1. Y4Ag3Zn in P4/mmm, (110) surface, 7.5 Å film: DFT (r2SCAN) (remark: doubtful) mean density of states in a window of roughly ±0.2 eV centred on E_F 0.869 states/eV per atom
2. Sr₂AuBiO₆ in C2/m, Y-on-Sr substitution (YSr), 1 of 10 replaced: PET-OMat-S (machine-learned potential) ΔE_sub -2.17 eV
3. Ta₃Al₂ in P4/mbm: DFT (LDA) mean density of states in a window of roughly ±0.2 eV centred on E_F 0.327 states/eV per atom
4. Pt₂NiCu₃ in C2/m: r2SCAN+rVV10 E_f -0.12 eV atom⁻¹
5. AgCd2AlTe4 in I-42m, Co substituting for Al, 1 in 4: DFT-PBEsol net spin magnetization integrated over the cell 2 μB, largest on-site spin moment 1.634 μB
6. chalcopyrite CuAlTe₂, Cd-on-Cu substitution (CdCu), 1 of 8 replaced: DFT (LDA) (remark: doubtful: it includes the strain energy of another functional's geometry) ΔE_sub 0.91 eV
7. CaIr₂Zn₄(101) surface in I4/mmm, 12.3 Å thick: hybrid DFT (HSE06) calculated E_gap 0.00 eV
8. BaB₂GeO₆ in R3̄, Al-on-B substitution (AlB), Al doping level: 12.5%: HSE12 calculated maximum gap around the Fermi energy 6.466 eV, calculated HOMO-LUMO gap 6.466 eV
9. Pb₂TaRuO₆(112̄0) surface in R3̄, 8.5 Å thick: DFT (r2SCAN) VBM depth below vacuum 4.93 eV
10. CdPo(110) surface in F4̄3m, 7.1 Å thick: hybrid DFT (HSE06) calculated lowest direct bandgap 1.532 eV
11. SrPd₂GaSi in P4/nmm, In-on-Si substitution (InSi), 1 of 8 replaced: DFT-PBEsol ΔE_sub 0.40 eV
12. Ba₃Ti₂InO₉ in P3̄m1: DFT (r2SCAN) mean density of states in a window of roughly ±0.4 eV centred on E_F 0.453 states/eV per atom, spin polarization around the Fermi energy -45.26 %, largest on-site spin moment 0.235 μB
13. ordered Si₀.₇₅Ge₀.₂₅SSe in P1: rev-vdW-DF2 volume 25.2 Å^3/atom
14. ordered MoS₀.₅SeTe₀.₅ in P6̄m2, neutral Mo antisite on the Se site (MoSe) (site 1 of 2), 36-atom supercell, elemental reference states: MACE-MPA-0 (machine-learned potential) (remark: doubtful: it includes the strain energy of another functional's geometry) defect formation energy 3.72 eV
15. HfSnPtS₆, Sb-on-Pt substitution (SbPt) in a sheet, 1 of 4 replaced: hybrid DFT (HSE06) VBM depth below vacuum 5.95 eV
16. Sc₅C in R3̄m: MACE-MPA-0 (machine-learned potential) incompressibility 58 GPa
17. L12 TiPd₃, Cd-on-Pd substitution (CdPd), 1 of 24 replaced: DFT (r2SCAN) mean density of states in a window of roughly ±0.4 eV centred on E_F 1.092 states/eV per atom
18. La₄InTe₃(100) surface in I4/mmm, 6.4 Å thick: BLYP (remark: doubtful: it includes the strain energy of another functional's geometry) E_surf 0.34 J/m²
19. TaCu₂(112̄0) surface in P6/mmm, 4.2 Å thick: PET-OMat-S (machine-learned potential) E_surf 1.81 J/m²
20. FeNi₄Al(100) surface in C2/m, 15.2 Å thick: DFT-PBEsol E_surf 2.62 J/m²
21. MgAl2O4 in Cmcm, Pd substituting for Al, 1 in 12: AM05 net spin magnetization integrated over the cell 0.999 μB, largest on-site spin moment 0.559 μB
22. InAl2P2As in P63mc, Si substituting for As, 1 in 8: DFT (LDA) (remark: doubtful: the moment doesn't fit the electron count, so bands are partly filled on this k-mesh) net spin magnetization integrated over the cell 0.514 μB, largest on-site spin moment 0.182 μB
23. Y2ZrP3 in I4/mmm: hybrid DFT (HSE06) (remark: doubtful: the average over energy may be far from the value at the Fermi level itself, and can even change the other way) mean density of states in a window of roughly ±0.4 eV centred on E_F 0.242 states/eV per atom
24. ordered Mg₀.₅Zn₀.₅Se in Pna2₁: GAM hole effective mass m_h* harmonically averaged over directions 0.437 m0
25. RuIr3 in I4/mmm, Co substituting for Ir (site 2 of 2), 1 in 24: r2SCAN+rVV10 mean density of states in a window of roughly ±0.4 eV centred on E_F 0.845 states/eV per atom, spin polarization around the Fermi energy -1.84 %, net spin magnetization integrated over the cell 2.264 μB, largest on-site spin moment 1.893 μB
26. Mg₂Ga in P6̄2c, Sn-on-Mg substitution (SnMg) (13-fold site), Sn doping level: 4.17%: hybrid DFT (HSE06) mean density of states in a window of roughly ±0.4 eV centred on E_F 0.289 states/eV per atom
27. In2HfSe3 in P21/m: hybrid DFT (HSE06) calculated maximum gap around the Fermi energy 0.616 eV, calculated HOMO-LUMO gap 0.616 eV
28. Cd₂Zn₄S₃Se₃ in Pm, neutral Cd vacancy (VCd) (site 2 of 2), 24-atom simulation cell: PBEsol+D3(BJ) calculated maximum gap around the Fermi energy 1.216 eV, calculated HOMO-LUMO gap 0.000 eV
29. SrIr4Ga2Ge4 in I-42m: OFR2 (remark: doubtful: it includes the strain energy of another functional's geometry) E_f -0.54 eV atom⁻¹
30. MgAg₂SnSe₄ in I4̄2m, As-on-Se substitution (AsSe), As doping level: 12.5%: DFT (r2SCAN) (remark: doubtful: the moment doesn't fit the electron count, so bands are partly filled on this k-mesh) net spin magnetization integrated over the cell 0.501 μB, largest on-site spin moment 0.144 μB
31. Y₃RhPd₂InSn₂(010) surface in Amm2, 13.3 Å thick: hybrid DFT (HSE06) WF 3.34 eV
32. MoVSe₄ in Pmma: rVV10 mean density of states in a window of roughly ±0.4 eV centred on E_F 0.567 states/eV per atom, spin polarization around the Fermi energy -12.38 %, largest on-site spin moment 0.511 μB